Simulation summary

Crystal, Symmetry, Theory, Result
orthorhombic Sr2PtAuZn2Si4, C222, LDA, computed VBM–CBM gap 0.00 eV
rhombohedral ordered ZnS0.6Se0.4, R3m, HSE06, computed VBM–CBM gap 2.62 eV
monoclinic ordered Hf0.5Zr0.5O2, Pc, BEEF-vdW, ΔE_mix vs. P21/c HfO2 and P21/c ZrO2 1.007 meV atom⁻¹
tetragonal ordered Cd0.5Mg0.5O, P4/mmm, PBEsol, volume 11.6 Å^3/atom
monoclinic ordered Rb0.5Cs0.5PbAs, C2/m, SevenNet-l3i5 (machine-learned potential), wavenumber of the lowest-lying optical phonon at the Brillouin zone centre (negative if imaginary) 25.04 cm-1
orthorhombic ordered ZnCl1.5Br0.5, Pmm2, HSE06+D3(BJ), computed E_g^dir 4.561 eV; hole effective mass (harmonic mean over directions) 1.332 m_e; G_Hill 10.32 GPa; isotropic Young's modulus in the Voigt–Reuss–Hill (VRH) scheme 26.40 GPa; Voigt-Reuss-Hill Poisson ratio ν_VRH 0.279
rhombohedral ordered Mg0.4Zn0.6S0.8Se0.2, R3m, PBEsol, hole effective mass (harmonic mean over directions) 0.403 m_e; G_Hill 24.07 GPa; isotropic Young's modulus in the Voigt–Reuss–Hill (VRH) scheme 64.39 GPa; c11 102.3 GPa; c12 51.93 GPa
orthorhombic VMo, Imma, r2SCAN, volume 14.4 Å^3/atom